Simulation summary

| Crystal | Symmetry | System | observed | Functional | Remark | Result |
|---|---|---|---|---|---|---|
| layered LiMoO2 | R-3m | (10-10) surface, 4.8 Å film | - | PBEsol+DMFT | - | largest persistent d-electron local moment in the paramagnet 0.195 Bohr magnetons; max. d-shell μ_inst 1.651 Bohr magnetons; quasiparticle mass enhancement 1/Z 1.163 |
| hexagonal Nb2V3Fe | P63/mmc | - | - | PBEsol | - | D(E) averaged from about 0.4 eV below to about 0.4 eV above E_F 1.029 states/eV per atom |
| monoclinic Ca2Ir2InSn3 | Cm | - | - | HSE06 | doubtful: it includes the strain energy of another functional's geometry | E_f -0.6 eV/atom |
| tetragonal CaMgY2 | P4mm | V_Y (q = 0) (next to 4 Ca and 8 Y), 32-atom cell, μ_i = μ_i(pure element) | - | OFR2 | doubtful: it includes the strain energy of another functional's geometry | formation energy E_f 1.9 eV |
| Rb2WBr6 | Fm-3m | (111) surface, 17.9 Å film | - | PBEsol | - | D(E) averaged from about 0.2 eV below to about 0.2 eV above E_F 1.146 states/eV per atom |
| tetragonal K2TiSnO6 | P4mm | As_Sn, substituted fraction x = 1/4 | - | PET-OMat-S (machine-learned potential) | - | ΔE_sub -1.4 eV |
| monoclinic NaO2Br | P21/c | (010) slab, 5.7 Å thick | - | r2SCAN+SOC | doubtful: it includes the strain energy of another functional's geometry | specific surface energy 0.2 J/m^2 |
| orthorhombic K2Ag2GeSe4 | Fddd | Ra_K, substituted fraction x = 1/8 | undoped K2Ag2GeSe4 (orthorhombic): band gap 2.0 eV | r²SCAN | - | computed maximum gap around the Fermi energy 1.055 eV; computed HOMO-LUMO gap 0.000 eV |
| trigonal MgCdZn4O6 | P3 | Mg_Zn (q = 0) (site 1 of 2), 36-atom cell, μ_i = μ_i(pure element) | - | MACE-MPA-0 (machine-learned potential) | - | formation energy E_f -2.4 eV |
| tetragonal TaAu2Cu | P4mm | (110) slab, 6.1 Å thick | - | HSE06 | - | D(E) averaged from about 0.2 eV below to about 0.2 eV above E_F 0.576 states/eV per atom |
| Pd5Au | C2/m | neutral Pd vacancy (site 3 of 3), 36-atom cell | - | r²SCAN | - | mean radial shift ⟨Δr⟩ of the defect's first neighbours (negative if inward) -0.038 angstrom; maximum host-atom displacement 0.070 angstrom |
| monoclinic Hg4Zn2Se3Te3 | Pm | Bi_Te (next to 4 Hg), substituted fraction x = 1/6 | - | mBEEF | doubtful: the moment doesn't fit the electron count, so bands are partly filled on this k-mesh | total magnetic moment per cell 0.629 Bohr magnetons; largest local spin magnetic moment μ_spin 0.127 Bohr magnetons |
| LaCu6In6 | C2/m | Ni substituting for Cu (site 1 of 2), 1 in 12 | - | r²SCAN | - | a-axis lattice constant 10.68 angstrom; unit-cell parameter b 9.345 angstrom; lattice parameter c 5.397 angstrom; mean distance between the dopant and its 10 nearest neighbours 2.754 angstrom; atomic volume change ΔΩ/Ω_0 -0.559 % |
| orthorhombic Hf3RhCo2 | Cmmm | (100) slab, 6.7 Å thick | - | r²SCAN | - | mean distance to the closest neighbouring atom 2.635 angstrom; film thickness (nucleus to nucleus) 4.654 angstrom; closest atom–atom distance 2.543 angstrom |
| ZrTaSn2S8 | P2/m | In substituting for Sn (site 2 of 2), 1 in 4 | - | MGGAC | doubtful: the average over energy may be far from the value at the Fermi level itself, and can even change the other way | D(E) averaged from about 0.4 eV below to about 0.4 eV above E_F 0.307 states/eV per atom |
| monoclinic KICl2 | C2/c | (001) slab, 17.3 Å thick | - | sX-LDA | - | computed smallest direct gap 3.105 eV |